Calculated properties

thermal ALD of Cu on Cu(111) from [Cu(iPr-amd)]2, then CH3CH(CH3)OH, doses: 10 Pa for 2 s then 100 Pa for 10 s, with 5 s purges, iPr-amd: N,N'-diisopropylacetamidinate by a mean-field microkinetic model on RPBE//rev-vdW-DF2 (worse than guessing on published processes) (remark: this model missed its lab check; the precursor already loosens a ligand as it lands; the model has no sink for the precursor's carbon, so any that stays limits growth; no growth of Cu, with solid C favoured; that may be false, as this functional puts deposition too far uphill) => net Cu growth per cycle (400 °C) 0.00 atoms/nm²